Relaxed structures from a DFT study of these cases:
- triisobutylaluminium adsorbed on a full inhibitor layer of (dimethylamino)trimethylsilane (bound by SiMe3(NMe2) → SiC5H14N* + ½ H2; 1.9 per nm²) on bare Ru(0001)
- the reaction Al(iBu)3 → C12H26Al* + H* (by C-H scission; Al(iBu)3 = triisobutylaluminium) at a full inhibitor layer of (dimethylamino)trimethylsilane (bound by SiMe3(NMe2) → SiC5H14N* + ½ H2; 1.9 per nm²) on bare Ru(0001)
- the reaction [C5H14NSi]* + Al(iBu)3 → iBu* + [C5H14NSi]Al(iBu)2* (Al(iBu)3 = triisobutylaluminium) at a full inhibitor layer of (dimethylamino)trimethylsilane (bound by SiMe3(NMe2) → SiC5H14N* + ½ H2; 1.9 per nm²) on bare Ru(0001)
- the reaction Al(iBu)3 → Al(iBu)2* + iBu* (Al(iBu)3 = triisobutylaluminium) at a full inhibitor layer of (dimethylamino)trimethylsilane (bound by SiMe3(NMe2) → SiC5H14N* + ½ H2; 1.9 per nm²) on bare Ru(0001)
- triisobutylaluminium adsorbed on a full inhibitor layer of (dimethylamino)trimethylsilane (bound by SiMe3(NMe2) → SiC5H14N* + ½ H2; 1.9 per nm²), less one molecule per cell, on bare Ru(0001)
- the reaction Al(iBu)3 → Al(iBu)2* + iBu* (Al(iBu)3 = triisobutylaluminium) at a full inhibitor layer of (dimethylamino)trimethylsilane (bound by SiMe3(NMe2) → SiC5H14N* + ½ H2; 1.9 per nm²), less one molecule per cell, on bare Ru(0001)

They can include metastable forms and reference structures, such as a clean host or a free molecule. Learned potentials proposed many of the starting structures, and made any amorphous part.

A slab (C15H42N3Ru100Si3), relaxed in r2SCAN+rVV10 with the first 50 atoms held:
163
Lattice="13.485 0 0 -6.7425 11.6784 0 0 0 25" pbc="T T F"
Ru 0 1.557 6
Ru 2.697 1.557 6
Ru 5.394 1.557 6
Ru 8.091 1.557 6
Ru 10.788 1.557 6
Ru -1.349 3.893 6
Ru 1.348 3.893 6
Ru 4.045 3.893 6
Ru 6.742 3.893 6
Ru 9.439 3.893 6
Ru -2.697 6.229 6
Ru 0 6.229 6
Ru 2.697 6.229 6
Ru 5.394 6.229 6
Ru 8.091 6.229 6
Ru -4.046 8.564 6
Ru -1.349 8.564 6
Ru 1.348 8.564 6
Ru 4.045 8.564 6
Ru 6.742 8.564 6
Ru -5.394 10.9 6
Ru -2.697 10.9 6
Ru 0 10.9 6
Ru 2.697 10.9 6
Ru 5.394 10.9 6
Ru 1.348 0.779 8.126
Ru 4.045 0.779 8.126
Ru 6.742 0.779 8.126
Ru 9.439 0.779 8.126
Ru 12.136 0.779 8.126
Ru 0 3.114 8.126
Ru 2.697 3.114 8.126
Ru 5.394 3.114 8.126
Ru 8.091 3.114 8.126
Ru 10.788 3.114 8.126
Ru -1.349 5.45 8.126
Ru 1.348 5.45 8.126
Ru 4.045 5.45 8.126
Ru 6.742 5.45 8.126
Ru 9.439 5.45 8.126
Ru -2.697 7.786 8.126
Ru 0 7.786 8.126
Ru 2.697 7.786 8.126
Ru 5.394 7.786 8.126
Ru 8.091 7.786 8.126
Ru -4.046 10.121 8.126
Ru -1.349 10.121 8.126
Ru 1.348 10.121 8.126
Ru 4.045 10.121 8.126
Ru 6.742 10.121 8.126
Ru 2.68 1.56 10.239
Ru 5.395 1.568 10.25
Ru 0.005 6.228 10.247
Ru 5.393 6.229 10.248
Ru 8.088 6.236 10.244
Ru -4.06 8.555 10.22
Ru -1.345 8.558 10.233
Ru 4.045 8.565 10.243
Ru 6.748 8.559 10.246
Ru -5.401 10.907 10.244
Ru 5.393 10.901 10.247
Ru -0.003 1.566 10.255
Ru 8.092 1.56 10.255
Ru 10.787 1.56 10.256
Ru -1.346 3.897 10.255
Ru 1.346 3.896 10.264
Ru 4.047 3.902 10.257
Ru 6.741 3.891 10.252
Ru 9.435 3.891 10.26
Ru -2.697 6.229 10.255
Ru 2.699 6.227 10.26
Ru 1.346 8.572 10.262
Ru -2.692 10.887 10.252
Ru 0.011 10.884 10.258
Ru 2.691 10.897 10.252
Ru 12.129 0.749 12.291
Ru 1.356 0.812 12.348
Ru 4.027 0.78 12.269
Ru 6.726 0.784 12.318
Ru 9.462 0.803 12.29
Ru 2.712 3.104 12.327
Ru 8.083 3.128 12.309
Ru 10.755 3.128 12.297
Ru 5.421 3.154 12.299
Ru 9.438 5.42 12.293
Ru -1.358 5.489 12.281
Ru 1.363 5.488 12.296
Ru 4.062 5.457 12.306
Ru 6.742 5.454 12.302
Ru -2.703 7.786 12.316
Ru -0.006 7.763 12.291
Ru 2.719 7.765 12.292
Ru 5.406 7.786 12.299
Ru -4.056 10.103 12.301
Ru 4.088 10.115 12.276
Ru 6.716 10.142 12.281
Ru -1.307 10.176 12.332
Ru -0.05 3.148 12.383
Ru 8.102 7.794 12.38
Ru 1.41 10.097 12.411
C -4.17 8.539 13.996
C 2.217 1.657 14.141
H -3.934 9.68 14.119
C -1.031 11.313 14.147
H 6.394 0.56 14.234
H 2.631 2.729 14.241
H -3.145 8.054 14.202
H 3.012 1.056 14.608
H -1.961 11.675 14.612
H 12.314 0.319 14.698
N -0.153 3.265 14.696
H -0.095 5.375 14.742
N 1.578 10.128 14.725
H 3.346 11.276 14.731
H 8.603 0.56 14.845
H 11.423 2.34 14.838
H -2.082 4.106 14.76
H -0.635 7.787 14.798
H 1.494 4.604 14.884
H 9.326 5.803 14.899
H 1.813 8.024 14.899
H 3.324 8.948 14.874
H 6.183 8.941 15.114
C -1.551 3.243 15.174
C 0.444 4.528 15.183
C 2.293 8.941 15.245
C 2.344 11.313 15.173
Si 0.764 1.823 15.293
H 6.41 7.206 15.3
Si -0.128 10.2 15.334
C 13.038 0.42 15.517
H 6.818 11.144 15.569
C 6.683 8.178 15.721
Si 8.537 8.379 15.734
C -0.74 8.467 15.652
H -2.644 5.828 15.823
C 9.745 5.874 15.91
H -1.804 8.489 15.908
H -4.608 10.822 15.981
H -1.598 3.303 16.273
H 0.373 4.602 16.276
H 2.321 8.947 16.345
H 2.445 11.329 16.266
H 12.482 0.556 16.452
H 9.412 4.982 16.461
H -0.206 8.042 16.508
N 9.326 7.09 16.564
C -4.493 9.964 16.647
H 6.297 8.236 16.746
H 6.89 0.403 16.976
C 1.411 2.2 17.018
H 2.178 2.978 17.02
H -3.446 9.942 16.965
C -0.12 11.024 17.025
H 1.864 1.291 17.424
H -1.128 10.963 17.446
H -5.112 10.148 17.529
H 0.616 2.5 17.707
H 0.554 10.533 17.732
C -3.737 7.149 17.944
H -2.639 7.128 18.035
H -4.095 8.059 18.428
H 9.357 6.294 18.512

A slab (AlC27H69N3Ru100Si3), relaxed in r2SCAN+rVV10 with the first 50 atoms held:
203
Lattice="13.485 0 0 -6.7425 11.6784 0 0 0 27.5" pbc="T T F"
Ru 0 1.557 6
Ru 2.697 1.557 6
Ru 5.394 1.557 6
Ru 8.091 1.557 6
Ru 10.788 1.557 6
Ru -1.349 3.893 6
Ru 1.348 3.893 6
Ru 4.045 3.893 6
Ru 6.742 3.893 6
Ru 9.439 3.893 6
Ru -2.697 6.229 6
Ru 0 6.229 6
Ru 2.697 6.229 6
Ru 5.394 6.229 6
Ru 8.091 6.229 6
Ru -4.046 8.564 6
Ru -1.349 8.564 6
Ru 1.348 8.564 6
Ru 4.045 8.564 6
Ru 6.742 8.564 6
Ru -5.394 10.9 6
Ru -2.697 10.9 6
Ru 0 10.9 6
Ru 2.697 10.9 6
Ru 5.394 10.9 6
Ru 1.348 0.779 8.126
Ru 4.045 0.779 8.126
Ru 6.742 0.779 8.126
Ru 9.439 0.779 8.126
Ru 12.136 0.779 8.126
Ru 0 3.114 8.126
Ru 2.697 3.114 8.126
Ru 5.394 3.114 8.126
Ru 8.091 3.114 8.126
Ru 10.788 3.114 8.126
Ru -1.349 5.45 8.126
Ru 1.348 5.45 8.126
Ru 4.045 5.45 8.126
Ru 6.742 5.45 8.126
Ru 9.439 5.45 8.126
Ru -2.697 7.786 8.126
Ru 0 7.786 8.126
Ru 2.697 7.786 8.126
Ru 5.394 7.786 8.126
Ru 8.091 7.786 8.126
Ru -4.046 10.121 8.126
Ru -1.349 10.121 8.126
Ru 1.348 10.121 8.126
Ru 4.045 10.121 8.126
Ru 6.742 10.121 8.126
Ru 1.342 3.891 10.248
Ru 4.047 3.898 10.25
Ru 6.744 3.897 10.239
Ru 9.443 3.891 10.25
Ru 5.395 6.228 10.236
Ru 8.082 6.23 10.242
Ru -4.057 8.55 10.228
Ru 4.042 8.568 10.24
Ru 6.747 8.56 10.242
Ru -5.404 10.909 10.244
Ru -0.005 1.567 10.257
Ru 2.68 1.559 10.251
Ru 5.398 1.558 10.253
Ru 8.089 1.556 10.25
Ru 10.787 1.561 10.259
Ru -1.342 3.894 10.259
Ru -2.693 6.23 10.256
Ru 0.003 6.227 10.254
Ru 2.698 6.231 10.257
Ru -1.346 8.561 10.254
Ru 1.347 8.573 10.263
Ru -2.69 10.89 10.255
Ru 0.006 10.884 10.262
Ru 2.693 10.895 10.25
Ru 5.392 10.903 10.254
Ru 1.362 0.788 12.348
Ru 4.037 0.79 12.276
Ru 6.754 0.813 12.277
Ru 9.46 0.805 12.291
Ru 12.127 0.76 12.304
Ru 2.738 3.129 12.299
Ru 5.421 3.113 12.325
Ru 8.095 3.127 12.299
Ru 10.759 3.129 12.295
Ru 9.446 5.417 12.288
Ru -1.358 5.466 12.285
Ru 1.351 5.48 12.293
Ru 4.057 5.479 12.332
Ru 6.749 5.459 12.298
Ru -2.709 7.773 12.318
Ru 0.009 7.765 12.307
Ru 2.726 7.761 12.287
Ru 5.399 7.78 12.288
Ru -4.063 10.092 12.281
Ru 4.079 10.112 12.28
Ru 6.71 10.126 12.276
Ru -0.008 3.143 12.394
Ru 8.108 7.783 12.373
Ru 1.386 10.127 12.405
Ru -1.339 10.162 12.355
H 4.077 3.915 13.399
C -4.255 8.492 14.105
H -4.097 9.621 14.203
H -3.223 8.075 14.322
C 1.826 0.932 14.444
C -1.371 10.675 14.452
H 5.487 0.079 14.636
H 9.555 0.254 14.599
H 11.773 0.595 14.587
H 2.75 1.502 14.638
H 6.356 2.602 14.604
H 0.96 5.224 14.602
H 0.24 7.41 14.562
N 0.055 3.31 14.717
H 8.574 5.546 14.742
N 1.557 10.23 14.707
H 7.833 0.615 14.826
H -1.379 4.845 14.834
H 6.278 9.354 14.841
H 3.599 9.696 14.822
H -4.724 11.601 14.822
H 11.426 3.212 14.891
H 2.093 3.887 14.882
H 5.938 7.651 14.944
H 2.482 8.326 14.889
H -2.346 10.414 14.882
C 1.101 4.266 15.13
H 6.61 5.423 15.113
C 1.89 11.609 15.11
C -1.224 3.832 15.229
H -3.283 6.055 15.179
C 2.632 9.358 15.218
Si 0.444 1.675 15.399
C -0.175 7.923 15.447
Si -0.063 9.787 15.385
C 12.352 0.685 15.518
H -1.218 7.606 15.522
C 6.417 8.473 15.484
H 7.677 3.176 15.605
C 9.251 5.703 15.587
C 6.647 2.828 15.679
Si 8.252 8.299 15.695
H 5.844 11.344 15.838
C 5.918 5.181 15.935
H 4.008 2.594 16.038
H 5.05 5.836 15.993
H 9.425 4.749 16.091
H 8.812 -0.001 16.193
H 6.59 1.887 16.227
C 5.701 3.831 16.154
H 1.043 4.472 16.209
H 11.688 1.126 16.27
H -1.221 3.884 16.331
H 0.369 7.535 16.316
H 2.681 9.391 16.318
H 5.899 8.657 16.427
H -5.14 10.591 16.513
N 8.689 6.696 16.551
C 4.439 3.321 16.74
H 3.71 4.108 16.924
C -4.735 9.651 16.899
H -3.655 9.783 16.987
H -2.876 7.456 17.115
C 0.932 1.946 17.206
C -0.073 10.322 17.199
H 1.902 2.431 17.323
H -0.139 11.405 17.323
H 4.45 7.368 17.362
Al 7.167 5.801 17.572
C -3.728 6.939 17.566
H 0.998 0.971 17.697
H 4.626 2.768 17.667
H -0.958 9.89 17.679
H 0.192 2.531 17.761
H 0.798 9.97 17.76
H -5.151 9.515 17.899
H -3.383 5.981 17.954
H 7.437 3.335 18.14
H 9.004 4.053 18.071
C 4.696 7.39 18.432
H -4.108 7.538 18.392
H 6.707 8.17 18.398
H 4.692 9.567 18.443
C 7.996 4.218 18.478
C 6.214 7.213 18.611
H 4.292 5.275 18.779
H 2.86 6.309 18.889
H 3.132 8.849 18.869
C 4.216 8.737 18.972
C 3.931 6.254 19.104
H 6.404 7.043 19.68
C 8.084 4.13 20.013
H 4.464 8.832 20.034
H 6.12 3.225 20.23
H 9.914 5.289 20.225
H 4.056 6.301 20.19
H 8.604 3.195 20.267
H 8.434 6.237 20.417
H 6.136 4.972 20.477
C 6.7 4.053 20.649
C 8.897 5.267 20.624
H 6.767 3.902 21.729
H 8.969 5.162 21.709

A slab (AlC27H69N3Ru100Si3), relaxed in r2SCAN+rVV10 with the first 50 atoms held:
203
Lattice="13.485 0 0 -6.7425 11.6784 0 0 0 27.5" pbc="T T F"
Ru 0 1.557 6
Ru 2.697 1.557 6
Ru 5.394 1.557 6
Ru 8.091 1.557 6
Ru 10.788 1.557 6
Ru -1.349 3.893 6
Ru 1.348 3.893 6
Ru 4.045 3.893 6
Ru 6.742 3.893 6
Ru 9.439 3.893 6
Ru -2.697 6.229 6
Ru 0 6.229 6
Ru 2.697 6.229 6
Ru 5.394 6.229 6
Ru 8.091 6.229 6
Ru -4.046 8.564 6
Ru -1.349 8.564 6
Ru 1.348 8.564 6
Ru 4.045 8.564 6
Ru 6.742 8.564 6
Ru -5.394 10.9 6
Ru -2.697 10.9 6
Ru 0 10.9 6
Ru 2.697 10.9 6
Ru 5.394 10.9 6
Ru 1.348 0.779 8.126
Ru 4.045 0.779 8.126
Ru 6.742 0.779 8.126
Ru 9.439 0.779 8.126
Ru 12.136 0.779 8.126
Ru 0 3.114 8.126
Ru 2.697 3.114 8.126
Ru 5.394 3.114 8.126
Ru 8.091 3.114 8.126
Ru 10.788 3.114 8.126
Ru -1.349 5.45 8.126
Ru 1.348 5.45 8.126
Ru 4.045 5.45 8.126
Ru 6.742 5.45 8.126
Ru 9.439 5.45 8.126
Ru -2.697 7.786 8.126
Ru 0 7.786 8.126
Ru 2.697 7.786 8.126
Ru 5.394 7.786 8.126
Ru 8.091 7.786 8.126
Ru -4.046 10.121 8.126
Ru -1.349 10.121 8.126
Ru 1.348 10.121 8.126
Ru 4.045 10.121 8.126
Ru 6.742 10.121 8.126
Ru 2.678 1.556 10.247
Ru 5.395 1.567 10.244
Ru 0.002 6.23 10.238
Ru 5.397 6.231 10.235
Ru 8.087 6.231 10.244
Ru -4.06 8.556 10.222
Ru -1.345 8.559 10.238
Ru 4.047 8.567 10.239
Ru 6.747 8.559 10.244
Ru -5.399 10.906 10.244
Ru 5.397 10.902 10.245
Ru -0.001 1.569 10.263
Ru 8.097 1.557 10.252
Ru 10.786 1.559 10.252
Ru -1.344 3.894 10.255
Ru 1.344 3.893 10.267
Ru 4.044 3.899 10.265
Ru 6.738 3.891 10.255
Ru 9.44 3.894 10.251
Ru -2.697 6.229 10.253
Ru 2.698 6.224 10.261
Ru 1.345 8.571 10.254
Ru -2.695 10.885 10.252
Ru 0.01 10.882 10.257
Ru 2.692 10.9 10.251
Ru 4.043 0.777 12.264
Ru 6.736 0.767 12.305
Ru 9.468 0.796 12.288
Ru 12.125 0.755 12.294
Ru 5.404 3.129 12.293
Ru 8.091 3.122 12.312
Ru 10.759 3.121 12.294
Ru 9.442 5.423 12.287
Ru -1.361 5.488 12.279
Ru 1.345 5.505 12.306
Ru 4.072 5.479 12.324
Ru 6.746 5.455 12.309
Ru -2.703 7.781 12.314
Ru -0.006 7.759 12.286
Ru 2.725 7.781 12.287
Ru 5.396 7.786 12.289
Ru -4.056 10.098 12.305
Ru 4.087 10.121 12.272
Ru 6.72 10.147 12.279
Ru -1.306 10.173 12.338
Ru 1.342 0.81 12.362
Ru 2.713 3.079 12.359
Ru -0.061 3.159 12.395
Ru 8.107 7.788 12.377
Ru 1.407 10.087 12.402
H 2.744 4.697 13.332
C -4.199 8.532 14.045
H -3.917 9.664 14.138
H 6.445 0.554 14.222
C 2.068 1.578 14.235
C -1.01 11.332 14.154
H 2.568 2.601 14.302
H -3.204 8.025 14.255
H 7.623 2.755 14.38
H 4.809 0.048 14.611
H 5.058 2.803 14.584
H 12.208 0.363 14.74
H 2.818 0.913 14.687
N 1.564 10.022 14.722
H 8.816 0.405 14.846
H 11.31 2.606 14.792
N -0.184 3.354 14.767
H -2.023 4.37 14.816
H 0.096 5.449 14.75
H -0.811 7.824 14.84
H 1.598 7.898 14.848
H 3.19 8.677 14.806
H 6.294 9.406 14.76
H 3.445 10.969 14.787
H 7.226 5.556 14.968
H 9.304 5.853 14.988
H 1.56 4.527 15.11
H 6.04 7.714 15.085
C -1.591 3.439 15.198
C 2.169 8.759 15.202
C 2.44 11.113 15.199
C 0.485 4.569 15.279
Si -0.126 10.204 15.332
Si 0.636 1.869 15.38
C 7.672 3.006 15.504
H 5.475 5.614 15.492
C 6.497 8.616 15.498
C 12.81 0.569 15.635
C 5.203 3.004 15.7
H 8.597 3.558 15.65
C 6.452 5.156 15.656
C -0.862 8.527 15.679
Si 8.339 8.507 15.671
C 6.454 3.755 15.756
H -2.79 6.575 15.806
H -1.922 8.688 15.896
H 6.521 11.303 15.931
H 7.715 2.034 15.995
H 4.325 3.574 16.003
C 9.719 6.11 15.968
H -4.8 10.884 15.974
H 5.23 2.024 16.18
H -1.673 3.436 16.298
H 2.223 8.74 16.299
H 2.508 11.121 16.296
H 12.139 0.881 16.441
H 0.296 4.689 16.355
H 6 8.892 16.429
H 9.871 5.199 16.547
H -0.401 8.077 16.563
C -4.607 10.03 16.63
N 8.807 7.027 16.712
H 4.459 7.297 16.882
H -3.541 10.048 16.867
C -0.061 10.989 17.048
H 7.046 0.339 17.058
C 1.297 2.226 17.11
H 2.095 2.971 17.117
H 1.71 1.301 17.525
Al 7.255 5.891 17.46
H -1.075 11.002 17.46
H -5.17 10.188 17.554
H -3.046 7.991 17.715
H 0.559 10.41 17.74
H 0.514 2.564 17.795
H 4.395 4.956 17.845
H 2.824 5.769 17.848
C 4.516 7.133 17.966
C -3.959 7.44 17.952
H 7.802 3.489 18.054
H 9.232 4.419 18.319
C 3.836 5.798 18.263
H 6.388 8.143 18.349
H 4.144 9.245 18.347
C 5.993 7.118 18.397
H 2.686 8.243 18.417
C 8.149 4.425 18.51
H -3.685 6.549 18.515
H -4.601 8.063 18.574
C 3.755 8.269 18.65
H 3.759 5.635 19.342
H 6.019 6.872 19.467
H 3.859 8.192 19.736
H 6.129 3.105 19.829
C 7.949 4.274 20.031
H 5.847 4.82 20.124
H 8.535 3.403 20.36
C 6.493 3.977 20.378
H 7.939 6.389 20.54
H 9.533 5.632 20.645
C 8.466 5.473 20.82
H 6.373 3.777 21.446
H 8.327 5.328 21.895

A slab (C15H42N3Ru100Si3), relaxed in r2SCAN+rVV10 with the first 50 atoms held:
163
Lattice="13.485 0 0 -6.7425 11.6784 0 0 0 25" pbc="T T F"
Ru 0 1.557 6
Ru 2.697 1.557 6
Ru 5.394 1.557 6
Ru 8.091 1.557 6
Ru 10.788 1.557 6
Ru -1.349 3.893 6
Ru 1.348 3.893 6
Ru 4.045 3.893 6
Ru 6.742 3.893 6
Ru 9.439 3.893 6
Ru -2.697 6.229 6
Ru 0 6.229 6
Ru 2.697 6.229 6
Ru 5.394 6.229 6
Ru 8.091 6.229 6
Ru -4.046 8.564 6
Ru -1.349 8.564 6
Ru 1.348 8.564 6
Ru 4.045 8.564 6
Ru 6.742 8.564 6
Ru -5.394 10.9 6
Ru -2.697 10.9 6
Ru 0 10.9 6
Ru 2.697 10.9 6
Ru 5.394 10.9 6
Ru 1.348 0.779 8.126
Ru 4.045 0.779 8.126
Ru 6.742 0.779 8.126
Ru 9.439 0.779 8.126
Ru 12.136 0.779 8.126
Ru 0 3.114 8.126
Ru 2.697 3.114 8.126
Ru 5.394 3.114 8.126
Ru 8.091 3.114 8.126
Ru 10.788 3.114 8.126
Ru -1.349 5.45 8.126
Ru 1.348 5.45 8.126
Ru 4.045 5.45 8.126
Ru 6.742 5.45 8.126
Ru 9.439 5.45 8.126
Ru -2.697 7.786 8.126
Ru 0 7.786 8.126
Ru 2.697 7.786 8.126
Ru 5.394 7.786 8.126
Ru 8.091 7.786 8.126
Ru -4.046 10.121 8.126
Ru -1.349 10.121 8.126
Ru 1.348 10.121 8.126
Ru 4.045 10.121 8.126
Ru 6.742 10.121 8.126
Ru 2.68 1.561 10.239
Ru 5.394 1.568 10.25
Ru 0.006 6.229 10.247
Ru 5.392 6.229 10.248
Ru 8.089 6.236 10.245
Ru -4.06 8.555 10.219
Ru -1.344 8.558 10.232
Ru 4.045 8.565 10.243
Ru 6.748 8.559 10.247
Ru -5.401 10.907 10.243
Ru 5.393 10.9 10.247
Ru -0.003 1.566 10.256
Ru 8.092 1.559 10.255
Ru 10.787 1.56 10.257
Ru -1.346 3.896 10.254
Ru 1.345 3.895 10.264
Ru 4.047 3.902 10.257
Ru 6.74 3.892 10.253
Ru 9.436 3.891 10.259
Ru -2.697 6.228 10.255
Ru 2.699 6.227 10.26
Ru 1.346 8.572 10.263
Ru -2.692 10.886 10.251
Ru 0.011 10.885 10.258
Ru 2.691 10.897 10.252
Ru 12.129 0.747 12.291
Ru 1.358 0.812 12.348
Ru 4.026 0.78 12.269
Ru 6.726 0.784 12.318
Ru 9.462 0.804 12.29
Ru 2.712 3.105 12.327
Ru 8.083 3.127 12.308
Ru 10.754 3.131 12.297
Ru 5.42 3.154 12.299
Ru 9.438 5.42 12.293
Ru -1.357 5.489 12.28
Ru 1.362 5.487 12.296
Ru 4.062 5.458 12.307
Ru 6.743 5.454 12.302
Ru -2.702 7.786 12.315
Ru -0.005 7.763 12.292
Ru 2.718 7.766 12.293
Ru 5.406 7.786 12.299
Ru -4.056 10.103 12.3
Ru 4.089 10.111 12.276
Ru 6.716 10.141 12.282
Ru -1.307 10.176 12.33
Ru -0.052 3.147 12.382
Ru 8.104 7.794 12.384
Ru 1.411 10.101 12.411
C -4.152 8.538 13.993
C 2.215 1.66 14.143
H -3.922 9.68 14.116
H 6.379 0.554 14.238
H 2.623 2.733 14.244
H -3.121 8.062 14.195
C -1.036 11.301 14.152
H 3.013 1.062 14.611
H -1.97 11.653 14.616
H 12.309 0.313 14.679
N -0.167 3.253 14.696
H -0.109 5.364 14.732
N 1.581 10.143 14.726
H 3.327 11.325 14.724
H 8.566 0.581 14.85
H 11.414 2.317 14.826
H -2.102 4.084 14.757
H -0.617 7.776 14.782
H 1.476 4.593 14.912
H 9.64 5.87 14.901
H 1.859 8.043 14.889
H 3.35 8.999 14.881
C -1.567 3.221 15.168
C 0.42 4.519 15.189
H 6.193 8.856 15.165
C 2.317 8.969 15.244
C 2.326 11.342 15.171
Si 0.755 1.813 15.289
H 6.485 7.128 15.322
Si -0.125 10.189 15.335
C 13.037 0.399 15.496
H 6.82 11.122 15.527
C -0.714 8.447 15.644
Si 8.576 8.373 15.736
C 6.73 8.103 15.752
H -1.773 8.452 15.923
C 9.888 5.905 15.969
H -4.578 10.83 15.956
H -2.505 5.806 16.061
H -1.619 3.273 16.267
H 0.326 4.599 16.281
H 2.337 8.969 16.345
H 2.434 11.357 16.264
H 12.483 0.514 16.436
H 9.428 5.023 16.44
H -0.157 8.021 16.485
N -4.046 7.136 16.571
C -4.499 9.98 16.637
H 6.36 8.134 16.784
H 6.878 0.381 16.997
C 1.385 2.189 17.022
H 2.169 2.948 17.03
H -3.468 9.953 17.002
C -0.129 11.001 17.032
H 1.808 1.273 17.444
H -1.14 10.931 17.445
H -5.155 10.178 17.488
H 0.585 2.514 17.694
H 0.541 10.503 17.739
C -3.804 7.164 17.996
H -2.73 7.072 18.217
H -4.158 8.097 18.436
H 9.171 6.335 18.506

A slab (C15H42N3Ru100Si3), relaxed in r2SCAN+rVV10 with the first 50 atoms held:
163
Lattice="13.485 0 0 -6.7425 11.6784 0 0 0 25" pbc="T T F"
Ru 0 1.557 6
Ru 2.697 1.557 6
Ru 5.394 1.557 6
Ru 8.091 1.557 6
Ru 10.788 1.557 6
Ru -1.349 3.893 6
Ru 1.348 3.893 6
Ru 4.045 3.893 6
Ru 6.742 3.893 6
Ru 9.439 3.893 6
Ru -2.697 6.229 6
Ru 0 6.229 6
Ru 2.697 6.229 6
Ru 5.394 6.229 6
Ru 8.091 6.229 6
Ru -4.046 8.564 6
Ru -1.349 8.564 6
Ru 1.348 8.564 6
Ru 4.045 8.564 6
Ru 6.742 8.564 6
Ru -5.394 10.9 6
Ru -2.697 10.9 6
Ru 0 10.9 6
Ru 2.697 10.9 6
Ru 5.394 10.9 6
Ru 1.348 0.779 8.126
Ru 4.045 0.779 8.126
Ru 6.742 0.779 8.126
Ru 9.439 0.779 8.126
Ru 12.136 0.779 8.126
Ru 0 3.114 8.126
Ru 2.697 3.114 8.126
Ru 5.394 3.114 8.126
Ru 8.091 3.114 8.126
Ru 10.788 3.114 8.126
Ru -1.349 5.45 8.126
Ru 1.348 5.45 8.126
Ru 4.045 5.45 8.126
Ru 6.742 5.45 8.126
Ru 9.439 5.45 8.126
Ru -2.697 7.786 8.126
Ru 0 7.786 8.126
Ru 2.697 7.786 8.126
Ru 5.394 7.786 8.126
Ru 8.091 7.786 8.126
Ru -4.046 10.121 8.126
Ru -1.349 10.121 8.126
Ru 1.348 10.121 8.126
Ru 4.045 10.121 8.126
Ru 6.742 10.121 8.126
Ru -0.011 1.566 10.224
Ru 2.682 1.562 10.246
Ru -1.345 3.898 10.249
Ru 4.048 3.892 10.249
Ru 9.442 3.893 10.247
Ru 2.698 6.232 10.246
Ru 4.042 8.559 10.237
Ru 6.735 8.558 10.229
Ru -2.684 10.894 10.246
Ru 5.402 1.561 10.256
Ru 8.095 1.555 10.252
Ru 10.787 1.555 10.254
Ru 1.344 3.888 10.257
Ru 6.742 3.9 10.255
Ru -2.693 6.229 10.262
Ru 0 6.222 10.25
Ru 5.401 6.223 10.256
Ru 8.084 6.221 10.264
Ru -4.034 8.558 10.252
Ru -1.342 8.568 10.264
Ru 1.35 8.571 10.258
Ru -5.415 10.908 10.263
Ru 0.004 10.894 10.254
Ru 2.692 10.895 10.251
Ru 5.394 10.902 10.269
Ru 4.022 0.799 12.3
Ru 6.738 0.811 12.281
Ru 9.47 0.804 12.289
Ru 12.136 0.775 12.303
Ru 0.001 3.128 12.314
Ru 5.391 3.098 12.295
Ru 8.11 3.08 12.285
Ru 10.772 3.116 12.292
Ru 2.709 3.16 12.297
Ru -1.356 5.439 12.297
Ru 1.374 5.43 12.29
Ru 4.013 5.45 12.295
Ru 9.481 5.443 12.296
Ru -2.689 7.751 12.294
Ru 0.01 7.75 12.316
Ru 2.734 7.76 12.276
Ru 8.1 7.794 12.306
Ru 4.045 10.131 12.282
Ru 6.702 10.096 12.321
Ru -4.053 10.151 12.288
Ru 1.381 0.771 12.357
Ru 6.745 5.408 12.394
Ru 5.418 7.782 12.354
Ru -1.345 10.099 12.359
Ru 1.367 10.137 12.389
C 2.57 0.116 13.995
C 6.662 8.24 14.073
H 3.638 0.527 14.158
H 7.81 8.058 14.172
H -4.064 10.675 14.205
H 0.386 7.003 14.294
H -0.356 2.882 14.384
H 6.561 9.261 14.507
C -1.494 9.91 14.495
H 12.227 0.574 14.603
H 8.933 0.584 14.664
H 8.647 4.251 14.729
N 6.85 5.363 14.715
N 1.45 10.274 14.667
H 3.561 10.321 14.74
H 7.166 0.452 14.801
H 8.879 6.007 14.807
H 2.843 8.701 14.82
H -2.295 9.201 14.759
H 6.527 3.286 14.873
H 5.049 4.258 14.917
H -1.795 10.885 14.896
H 3.723 6.413 14.972
C 8.115 0 15.113
C 8.251 5.18 15.156
C 2.726 9.731 15.154
C 6.086 4.216 15.252
Si 6.168 6.936 15.321
C 0.322 7.517 15.277
Si 0.027 9.357 15.34
C 0.031 2.795 15.439
H 3.2 2.834 15.43
H 0.918 3.421 15.518
C 12.597 0.613 15.659
Si 1.883 0.747 15.661
N 0.291 1.428 15.787
C 4.383 6.697 15.797
H -0.522 7.041 15.788
H 1.241 7.232 15.8
H 6.047 11.262 15.968
H -0.772 3.217 16.056
H 8.207 0.073 16.206
C 3.08 2.074 16.209
H 8.318 5.117 16.25
H 4.015 7.632 16.226
H 11.773 1.019 16.26
H 2.789 9.777 16.253
H -5.364 10.083 16.349
H 4.067 1.634 16.382
H 6.118 4.196 16.352
H 4.316 5.939 16.583
H 8.087 7.551 16.838
C -4.818 10.927 16.781
C 7.021 7.345 16.949
H -3.781 10.6 16.903
H 2.754 2.564 17.129
C -0.056 9.757 17.182
H 6.556 8.244 17.366
H -0.34 10.794 17.373
H -0.834 9.127 17.624
H 6.903 6.55 17.691
H 0.871 9.551 17.724
H -5.234 11.134 17.769
